DFT results

We ran r2SCAN on an O atom (bonded to 1 In, 1 Ga and 1 Zn; to 2 In, 1 Ga and 1 Zn without the defect; 2.34 Å from the defect) at an O vacancy holding one H (charge +1; as H on metal; the missing O was bonded to 1 In, 1 Ga and 2 Zn; nearest metals Ga at 1.9 Å, In at 2.3 Å, Zn at 2.6 Å, Zn at 3.1 Å and In at 3.6 Å) in amorphous-phase InGaZnO$_{4}$ (remark: such values missed their lab check; a learned potential made the glass; includes a lasting rearrangement of the glass) and found that its C_Q (e²qQ/h) of ¹⁷O is 5.63 MHz and its electric-field-gradient (EFG) asymmetry η is 0.45.